Simulation summary

Rb2MgCl2Br2 in I4/mmm, #139
functional: r2SCAN
lattice parameter a: 5.031 Å
length of lattice vector c: 17.03 Å
D_calc: 3.281 g/cm³
mean NN distance: 2.831 Å

ordered Mg0.6Zn0.4O in R-3m, #166, under an applied pressure of 6 GPa
functional: r2SCAN
lattice parameter a: 2.962 Å
length of lattice vector c: 36.16 Å
D_calc: 5.143 g/cm³
mean NN distance: 2.082 Å
smallest first-neighbour distance of magnesium: 2.070 Å
distance from magnesium to the furthest atom in its first coordination sphere: 2.086 Å

MgCd2S3 in I-4m2, #119, +1% uniaxial deformation along [001]
functional: r2SCAN
lattice parameter a: 4.095 Å
length of lattice vector c: 17.52 Å
D_calc: 3.903 g/cm³
mean NN distance: 2.499 Å
smallest first-neighbour distance of sulfur: 2.454 Å
distance from sulfur to the furthest atom in its first coordination sphere: 2.548 Å

TaMn4Ru in F-43m, #216, -1% isotropic strain within the (111) plane
functional: r2SCAN
lattice parameter a: 6.605 Å
D_calc: 11.57 g/cm³
mean NN distance: 2.444 Å
smallest first-neighbour distance of manganese: 2.293 Å
distance from manganese to the furthest atom in its first coordination sphere: 2.364 Å
lattice strain perpendicular to the (111) planes: 0.862 %